Computed values

Q: What does r2SCAN+rVV10 give for YCoBr (P$\bar{3}$m1, #164)?
A: The magnetization is 0.18 T and the spin polarisation at the Fermi level is 31 %.

Task: estimate the DFT-r2SCAN result for Ni$_{3}$VS$_{4}$ (P$\bar{4}$3m, #215).
Answer: magnetization 0.24 T and spin polarisation at the Fermi level -73 %

Q: What does r2SCAN+rVV10 give for Mn$_{2}$CrS$_{6}$ (C2/m, #12)?
A: The magnetization is 0.57 T and the spin polarisation at the Fermi level is 66 %.

Q: What does DFT-r2SCAN give for Mn$_{2}$Pd$_{5}$Al (Pbam, #55)?
A: The magnetization is 0.93 T and the spin polarisation at the Fermi level is 49 %.

Q: What does DFT-r2SCAN give for Sr$_{3}$Ga$_{2}$Si (Pnma, #62)?
A: The magnetization is 0.012 T and the spin polarisation at the Fermi level is 3 %.

Task: estimate the r2SCAN+U+rVV10 result for CsFe$_{2}$SnCl$_{8}$ (C2/m, #12).
Answer: magnetization 0.30 T and spin polarisation at the Fermi level -100 %

Task: estimate the DFT-r2SCAN result for Zr$_{8}$Co$_{2}$IrCu (C222, #21).
Answer: magnetization 0.021 T and spin polarisation at the Fermi level -1 %

Task: estimate the DFT-r2SCAN result for Sc$_{3}$FeC$_{4}$ (Immm, #71).
Answer: magnetization 0.065 T and spin polarisation at the Fermi level -4 %

Q: What does r2SCAN+U give for CeY$_{2}$NpO$_{8}$ (Pmmm, #47)?
A: The magnetization is 0.076 T.

Q: What does DFT-r2SCAN give for Cu$_{2}$MnTi$_{3}$Se$_{8}$ (R$\bar{3}$m, #166)?
A: The magnetization is 0.20 T and the spin polarisation at the Fermi level is 86 %.

Q: What does r2SCAN+U give for CsMgCrF6 (P312)?
A: The magnetization is 0.22 T.

Task: estimate the DFT-r2SCAN result for ScRu$_{2}$Ga (P4/mmm, #123).
Answer: magnetization 0.069 T and spin polarisation at the Fermi level -23 %

Q: What does DFT-r2SCAN give for NaYbMo$_{2}$O$_{8}$ (I$\bar{4}$, #82)?
A: The magnetization is 0.079 T.

Task: estimate the r2SCAN+U result for Ba$_{2}$CuMgCr$_{2}$F$_{14}$ (C2/c, #15).
Answer: magnetization 0.22 T

Q: What does DFT-r2SCAN give for TiNbAu4 (P4/mmm)?
A: The magnetization is 0.13 T and the spin polarisation at the Fermi level is -3 %.

Q: What does DFT-r2SCAN give for Ba$_{4}$Mg$_{3}$Ag$_{2}$ (C2/m, #12)?
A: The magnetization is 0.006 T and the spin polarisation at the Fermi level is 4 %.

Q: What does DFT-r2SCAN give for BaCa$_{4}$Mg$_{2}$ (Cmmm, #65)?
A: The magnetization is 0.034 T and the spin polarisation at the Fermi level is 7 %.

Q: What does DFT-r2SCAN give for AlMo4S8 (R3m)?
A: The magnetization is 0.050 T.

Q: What does DFT-r2SCAN give for Fe$_{5}$Co$_{6}$Ga (Immm, #71)?
A: The magnetization is 2.10 T and the spin polarisation at the Fermi level is 56 %.

Task: estimate the DFT-r2SCAN result for Mg$_{4}$TiPt$_{5}$ (P4/mmm, #123).
Answer: magnetization 0.052 T and spin polarisation at the Fermi level 12 %

Q: What does r2SCAN+U give for CsV$_{3}$O(PO$_{4}$)(P$_{2}$O$_{7}$)$_{2}$ (Cm, #8)?
A: The magnetization is 0.089 T.

Q: What does DFT-r2SCAN give for V$_{7}$S$_{8}$ (P$\bar{1}$, #2)?
A: The magnetization is 0.14 T and the spin polarisation at the Fermi level is -2 %.

Q: What does r2SCAN+rVV10 give for CoMnSe2 (P-4m2)?
A: The magnetization is 0.27 T and the spin polarisation at the Fermi level is 100 %.

Task: estimate the r2SCAN+rVV10 result for Ba$_{6}$As$_{2}$NSe (P2$_{1}$/c, #14).
Answer: magnetization 0.032 T and spin polarisation at the Fermi level 86 %